Crystal; Case; Theory; Remark; Stable charge across the gap of GaN [e]
C substituting for Ga near the Si3N4/GaN interfaces on both polar faces; 5.7 Å into the GaN from interface 1, the Ga face, (0001), of GaN against Si3N4; r2SCAN meta-GGA; "one site in one model; shallow levels aren't counted"; 1
Ga dangling bond with three N back-bonds and added OH near the SiO2 interface on the polar faces of GaN; 0.7 Å into the GaN from interface 1, the Ga face, (0001), of GaN against SiO2; TASK; "one site in one model; shallow levels aren't counted; a lower structure may be missing; the passivant also bonds to other atoms; its depth differs with its charge"; 0.00
an O vacancy near the interface of HfO2 on GaN(0001); 3.7 Å into the amorphous HfO2 from interface 1, the Ga face, (0001), of GaN against HfO2, at a site bonded to 3 Hf; TASK; "one site in one model; shallow levels aren't counted; includes a wider rearrangement of the stack; a lower structure may be missing"; 2
Si on Ga's site near the interface of Al2O3 on GaN(0001); 3.5 Å into the GaN from interface 1, the Ga face, (0001), of GaN against Al2O3; HISS; "one site in one model; shallow levels aren't counted"; 1
an N vacancy near the interface of pseudomorphic Al0.5Ga0.5N on GaN(0001); 6.1 Å into the Al0.5Ga0.5N from interface 1, the Ga face, (0001), of GaN against Al0.5Ga0.5N, at a site bonded to 2 Al + 2 Ga; r2SCAN meta-GGA; "one site in one model; shallow levels aren't counted"; 1